Formula & Symmetry & System & Method & Remark & Result \\
\hline
cubic GaP & - & Cd_Ga–Te_P pair, most stable geometry for each charge state & DD-r²SCAN & not checked against measurements & lowest eigenvalue of the elastic dipole tensor in charge state 0 (positive for lattice expansion) 11.6 eV; intermediate eigenvalue of the elastic dipole tensor in charge state 0 (positive for lattice expansion) 14.0 eV; highest principal component of the elastic dipole tensor, P_max (charge state 0, positive for expansion of the host) 14.0 eV \\
diamond cubic Si & - & C_Si–Te_Si pair, most stable geometry for each charge state & HSE06 hybrid DFT & - & lowest eigenvalue of the elastic dipole tensor in charge state 0 (positive for lattice expansion) -11.1 eV; intermediate eigenvalue of the elastic dipole tensor in charge state 0 (positive for lattice expansion) -11.1 eV; highest principal component of the elastic dipole tensor, P_max (charge state 0, positive for expansion of the host) 8.4 eV \\
β-Si3N4 & P63/m & Hf on Si's site next to P on Si's site, in its lowest form at each charge & DD-r²SCAN & not checked against measurements & lowest eigenvalue of the elastic dipole tensor in charge state -1, with the Fermi level at the VBM (positive for lattice expansion) 3.9 eV; P2 (principal elastic dipole components ordered P1 ≤ P2 ≤ P3, positive = expansive), q = -1, EF = E_VBM 18.0 eV; largest eigenvalue of the defect force-dipole tensor at charge -1, with the Fermi level at the valence band edge (positive when the defect expands the lattice) 41.2 eV \\
cubic Sc₂O₃ & - & Zr_Sc–Zr_Sc pair, most stable geometry for each charge state & r2SCAN meta-GGA & the supercell may bias an open shell's anisotropy; not checked against measurements & lowest eigenvalue of the elastic dipole tensor in charge state -1, with the Fermi level at the VBM (positive for lattice expansion) 7.2 eV; P2 (principal elastic dipole components ordered P1 ≤ P2 ≤ P3, positive = expansive), q = -1, EF = E_VBM 10.1 eV; largest eigenvalue of the defect force-dipole tensor at charge -1, with the Fermi level at the valence band edge (positive when the defect expands the lattice) 12.3 eV \\
θ-Al2O3 & C2/m & Hf on Al's site next to a vacancy of Al, in the lowest form on its migration path & HSE06 hybrid DFT & a rival form or path lies close; not checked against measurements & lowest eigenvalue of the elastic dipole tensor in charge state -2, with the Fermi level at the VBM (positive for lattice expansion) 5.2 eV; P2 (principal elastic dipole components ordered P1 ≤ P2 ≤ P3, positive = expansive), q = -2, EF = E_VBM 13.1 eV; largest eigenvalue of the defect force-dipole tensor at charge -2, with the Fermi level at the valence band edge (positive when the defect expands the lattice) 23.5 eV \\
diamond (C) & - & Mg_C–S_C pair, most stable geometry for each charge state & DD-r²SCAN & - & lowest eigenvalue of the elastic dipole tensor in charge state 0 (positive for lattice expansion) 23.6 eV; intermediate eigenvalue of the elastic dipole tensor in charge state 0 (positive for lattice expansion) 59.3 eV; highest principal component of the elastic dipole tensor, P_max (charge state 0, positive for expansion of the host) 59.3 eV \\
bixbyite In₂O₃ & - & Mo_In–Fᵢ pair, most stable geometry for each charge state & r2SCAN meta-GGA & the supercell may bias an open shell's anisotropy; not checked against measurements & lowest eigenvalue of the elastic dipole tensor in charge state +1, with the Fermi level at the VBM (positive for lattice expansion) -0.9 eV; P2 (principal elastic dipole components ordered P1 ≤ P2 ≤ P3, positive = expansive), q = +1, EF = E_VBM 1.2 eV; largest eigenvalue of the defect force-dipole tensor at charge +1, with the Fermi level at the valence band edge (positive when the defect expands the lattice) 4.7 eV \\
monoclinic HfO₂ & P2₁/c, no. 14 & In_Hf–N_O pair, most stable geometry for each charge state & r2SCAN meta-GGA & the supercell may bias an open shell's anisotropy; not checked against measurements & lowest eigenvalue of the elastic dipole tensor in charge state +1, with the Fermi level at the VBM (positive for lattice expansion) 3.1 eV; P2 (principal elastic dipole components ordered P1 ≤ P2 ≤ P3, positive = expansive), q = +1, EF = E_VBM 7.1 eV; largest eigenvalue of the defect force-dipole tensor at charge +1, with the Fermi level at the valence band edge (positive when the defect expands the lattice) 12.6 eV \\
cubic Y2O3 & Ia-3 & interstitial W, in the lowest form on its migration path & HSE06 hybrid DFT & the supercell may bias an open shell's anisotropy; not checked against measurements & lowest eigenvalue of the elastic dipole tensor in charge state +2, with the Fermi level at the VBM (positive for lattice expansion) 6.5 eV; P2 (principal elastic dipole components ordered P1 ≤ P2 ≤ P3, positive = expansive), q = +2, EF = E_VBM 10.2 eV; largest eigenvalue of the defect force-dipole tensor at charge +2, with the Fermi level at the valence band edge (positive when the defect expands the lattice) 13.7 eV \\
Cu2O & Pn-3m & interstitial P, in the lowest form on its migration path & r2SCAN meta-GGA & a rival form or path lies close; not checked against measurements & lowest eigenvalue of the elastic dipole tensor in charge state +1, with the Fermi level at the VBM (positive for lattice expansion) 9.0 eV; P2 (principal elastic dipole components ordered P1 ≤ P2 ≤ P3, positive = expansive), q = +1, EF = E_VBM 9.8 eV; largest eigenvalue of the defect force-dipole tensor at charge +1, with the Fermi level at the valence band edge (positive when the defect expands the lattice) 10.1 eV \\
rock-salt ZrN & Fm3̄m, no. 225 & Cu_Zr center & DFT (PBEsol) & not checked against measurements & P_min, lowest principal value of the elastic dipole tensor Pij (P > 0 for expansion) -2.8 eV; intermediate principal elastic dipole component (sign convention: positive = expansive) -2.8 eV; highest principal component of the elastic dipole tensor, P_max (positive for expansion of the host) -1.0 eV \\
monoclinic ZrO2 & P21/c & Ca on Zr's site next to Nb on Zr's site, in its lowest form at each charge & HSE06 hybrid DFT & the supercell may bias an open shell's anisotropy; not checked against measurements & lowest eigenvalue of the elastic dipole tensor in charge state -2, with the Fermi level at the VBM (positive for lattice expansion) 0.5 eV; P2 (principal elastic dipole components ordered P1 ≤ P2 ≤ P3, positive = expansive), q = -2, EF = E_VBM 6.2 eV; largest eigenvalue of the defect force-dipole tensor at charge -2, with the Fermi level at the valence band edge (positive when the defect expands the lattice) 13.0 eV \\